Calculated properties

| formula | symmetry | system | method | remark | result |
|---|---|---|---|---|---|
| m-HfO2 | - | Sr–vacancy defect pair (SrHf–VO), charge +1, spin 1/2, on the O site with 3 Hf at a mean 2.08 Å, about C1 symmetry, nucleus: Hf with 7 O at 2.02 to 2.26 Å, 4.19 Å from the atom with the most spin | r²SCAN on HSE06 geometries | this charge is never the stable one | atomic spin population (Voronoi partitioning) 0.000 electrons |
| 3C-SiC | F-43m, cubic | Pt substitutional on Si (PtSi), 3C polytype, charge +1, spin 1/2, about C1 symmetry, nucleus: Si with 4 C at 1.88 Å, 3.1 Å from the atom with the most spin | HSE06 | - | atomic spin population (Voronoi partitioning) 0.007 electrons; site-projected net spin of s character (PAW sphere) -0.002 electrons; atomic p spin population ρp (PAW sphere) -0.004 electrons; Nd↑ − Nd↓ in the atom's PAW sphere 0.006 electrons |